DFT results

(311) beta-W surface, 4.4 Å film | r²SCAN+SOC | work function: 4.30 eV [measured: W (Im-3m): work function = 4.55 eV ((311) face, 300 K, thermionic electron beam method)]